First-principles data

Formula, Symmetry, System, Method, Remark, Substitution energy [eV]
mitrofanovite Pt3Te4, "R-3m, #166", "Fe_Pt (next to 3 Pt and 3 Te), substituted fraction x = 1/12", MACE-MPA-0 (machine-learned potential), -, 1.4
In3Al2P3Sb2, "Cm, #8", "Ge_P (site 3 of 3), substituted fraction x = 1/9", GGA-PBEsol, -, 1.3
TiCu6GeSe8, I-4m2, "I substituting for Se (next to 3 Cu and 1 Ti), 1 in 16", SOGGA, doubtful: it includes the strain energy of another functional's geometry, -0.6
Sn2Ge2Si3, "Cm, #8", "Pb_Si (site 4 of 6), substituted fraction x = 1/18", DFT-LDA, doubtful: it includes the strain energy of another functional's geometry, 0.4
SrPtPd2As, "C2/m, #12", "Mg_Sr, substituted fraction x = 1/6", r²SCAN, -, 1.7
Ta3B2, "P4/mbm, #127", "Hf_Ta (12-fold site), substituted fraction x = 1/24", PET-OMat-S (machine-learned potential), -, 0.7
Ti3Co2, "P4/mmm, #123", "Fe_Co (13-fold site), substituted fraction x = 1/16", GGA-PBEsol, -, 0.0
La2Ag2Al3, "C2/m, #12", "Si_Al (5-fold site), substituted fraction x = 1/12", r2SCAN+rVV10, -, -0.2
ordered MgS0.25Te0.75, "Pmn21, #31", "O_S, substituted fraction x = 1/4", SevenNet-l3i5 (machine-learned potential), -, -1.5
Ag4TeO4S, "P213, #198", "Mn_Ag (6-fold site), substituted fraction x = 1/16", GGA-PBEsol, -, 0.1
ordered Mg0.25Cd0.75Te, "P-43m, #215", "Bi_Te, substituted fraction x = 1/16", GGA-PBEsol, -, 2.1
Zr2AuGe2, P4/mbm, "Ti substituting for Zr, 1 in 12", r²SCAN, -, 0.7